First-principles data

| Formula | Space group | System | Method | Remark | Highest zone-center phonon frequency [cm⁻¹] | experiment |
|---|---|---|---|---|---|---|
| rock-salt HfC | Fm-3m | +3% shear strain between [001] and [110] | DFT-PBEsol | without LO-TO splitting | 461 | - |
| NbTa | Pm-3m | - | DFT (LDA) | without LO-TO splitting | 199 | - |
| rhombohedral ZrGeC2 | R3m, No. 160 | - | DFT-PBEsol | without LO-TO splitting | 691 | - |
| half-Heusler TiNiSi | - | - | DFT (LDA) | without LO-TO splitting | 351 | - |
| B2 RuGa | - | (110) plane strained biaxially by +2% | PET-MAD-S 1.6 (machine-learned potential) | without LO-TO splitting | 222 | - |
| cubic diamond (carbon) | - | uniaxial [001] strain of +1.6%, laterally clamped | PET-OMAD-S (machine-learned potential) | without LO-TO splitting | 1265 | unstrained C (diamond, Fd-3m): highest zone-centre phonon 1332 cm⁻¹ (single crystal, T2g, Raman) |
| NaIn2 | P63/mmc | - | PET-MAD-S 1.6 (machine-learned potential) | without LO-TO splitting | 168 | - |
| cubic YPt2Sn | Fm-3m, No. 225 | - | LAK | without LO-TO splitting | 169 | - |